Computed values

Calculations on Se on Si's site in diamond cubic Si (space group Fd-3m) (net spin 1 μB at charge +1 and 0 μB at charge 0) with r2SCAN (remark: such values missed their lab check) yield a reorganisation energy λ for q = +1, starting at the q = 0 equilibrium geometry of 0.02 eV, a Huang–Rhys factor for lattice relaxation after the charge-state change 0 → +1, evaluated in charge state +1 of 0.44, an effective vibrational energy ħΩ of the charge +1 state along the +1/0 configuration coordinate of 37 meV, a reorganisation energy λ for q = 0, starting at the q = +1 equilibrium geometry of 0.02 eV, a Huang–Rhys factor for lattice relaxation after the charge-state change +1 → 0, evaluated in charge state 0 of 0.44 and an effective vibrational energy ħΩ of the charge 0 state along the +1/0 configuration coordinate of 36 meV.
With r2SCAN, we obtain for silicon at the nitrogen position in gallium nitride (GaN) (net spin 2 μB at charge +1 and 1 μB at charge 0) (remark: one charge is never the lowest (negative U); the same atoms are lower as another defect; such values missed their lab check) a reorganisation energy λ for q = +1, starting at the q = 0 equilibrium geometry of 0.43 eV, a Huang–Rhys factor for lattice relaxation after the charge-state change 0 → +1, evaluated in charge state +1 of 11, an effective vibrational energy ħΩ of the charge +1 state along the +1/0 configuration coordinate of 31 meV, a reorganisation energy λ for q = 0, starting at the q = +1 equilibrium geometry of 0.49 eV, a Huang–Rhys factor for lattice relaxation after the charge-state change +1 → 0, evaluated in charge state 0 of 12 and an effective vibrational energy ħΩ of the charge 0 state along the +1/0 configuration coordinate of 34 meV.
Calculations on Tc on Si's site in 4H-SiC (space group P63mc) (on the quasi-cubic site of Si, net spin 2 μB at charge +1 and 1 μB at charge 0) with r2SCAN (remark: such values missed their lab check) yield a reorganisation energy λ for q = +1, starting at the q = 0 equilibrium geometry of 0.25 eV, a Huang–Rhys factor for lattice relaxation after the charge-state change 0 → +1, evaluated in charge state +1 of 4.2, an effective vibrational energy ħΩ of the charge +1 state along the +1/0 configuration coordinate of 45 meV, a reorganisation energy λ for q = 0, starting at the q = +1 equilibrium geometry of 0.23 eV, a Huang–Rhys factor for lattice relaxation after the charge-state change +1 → 0, evaluated in charge state 0 of 4.0 and an effective vibrational energy ħΩ of the charge 0 state along the +1/0 configuration coordinate of 43 meV.
With DD-r2SCAN, we obtain for a vacancy of O next to a vacancy of Si in α-quartz SiO2 (space group P3221) (net spin 1 μB at charge +1 and 0 μB at charge 0) (remark: one charge is never the lowest (negative U); such values missed their lab check) a reorganisation energy λ for q = +1, starting at the q = 0 equilibrium geometry of 2.05 eV, a Huang–Rhys factor for lattice relaxation after the charge-state change 0 → +1, evaluated in charge state +1 of 54, an effective vibrational energy ħΩ of the charge +1 state along the +1/0 configuration coordinate of 33 meV, a reorganisation energy λ for q = 0, starting at the q = +1 equilibrium geometry of 2.31 eV, a Huang–Rhys factor for lattice relaxation after the charge-state change +1 → 0, evaluated in charge state 0 of 54 and an effective vibrational energy ħΩ of the charge 0 state along the +1/0 configuration coordinate of 39 meV.